First-principles data

cubic Co1 Fe1 Mn1 Si1 (F-43m, No. 216); r2SCAN; bulk modulus 238 GPa
tetragonal S3 Se1 Si2 (I41/acd, No. 142); r2SCAN; bulk modulus 14 GPa
orthorhombic La1 O9 P3 (C2221, No. 20); r2SCAN; bulk modulus 69 GPa
cubic Cs1 Cu3 Ge4 S12 Si3 (P-43n, No. 218); r2SCAN+rVV10; bulk modulus 42 GPa
tetragonal N3 Y1 Zr2 (P4/nmm, No. 129); r2SCAN; bulk modulus 223 GPa
TaO(AsO4) (Pnma); r2SCAN; bulk modulus 122 GPa
orthorhombic O13 Sc2 Ti5 (Cmcm, No. 63); r2SCAN; bulk modulus 183 GPa
orthorhombic Fe2 O5 Ti1 (Cmc21, No. 36); r2SCAN+U; bulk modulus 190 GPa
orthorhombic Ge1 Ir2 Ni3 Sb1 Zn4 (Cmmm, No. 65); r2SCAN; bulk modulus 57 GPa
monoclinic Ca2 Ge1 I2 Sr1 (C2, No. 5); r2SCAN+rVV10; bulk modulus 26 GPa
hexagonal Al1 C2 Cl1 Nb2 Sc2 (P63/mmc, No. 194); r2SCAN; bulk modulus 137 GPa
hexagonal C2 Pb1 S2 Ta3 (P63/mmc, No. 194); r2SCAN; bulk modulus 138 GPa